Calculated properties

Formula  Space group  System  Method  Remark  Result  expt.
H2NiO2  P-3m1  -  rev-vdW-DF2  -  total magnetic moment per atom 0.40 μ_B/atom  -
zinc-blende InAs  F-43m  +1.5% uniaxial strain along [111], other dimensions held  PBE0  -  calculated band-gap energy 0.42 eV  unstrained InAs (sphalerite, F-43m): band gap 0.36 eV (at Γ)
AuCu3Sn4  P2/m  [100] axis strained uniaxially by +1.5%  vdW-DF-cx  doubtful: the k-mesh, or the interpolation on it, may be too coarse  density of states within about 0.2 eV of the Fermi energy 0.336 states/eV per atom  -
ordered Si0.5Ge0.5O2  I41md  -  revTPSS  -  CBM effective mass 0.34 m₀  -
TaMo3S8  P-6m2  biaxially strained by +1.5% in the (0001) plane  DFT (LDA)  doubtful  density of states within about 0.4 eV of the Fermi energy 0.177 states/eV per atom  -
RuCoPtSi6  P3m1  -  DFT-PBEsol  -  volume per atom 14.4 Å³ per atom  -
Sc2CrAsP  Pnma  -  DFT-PBE  -  length of lattice vector a 6.807 angstrom; b lattice parameter 3.714 angstrom; c 13.97 angstrom  -
Ag2CuSn  Pmm2  -  DFT-PBEsol  -  volume per atom 16.8 Å³ per atom  -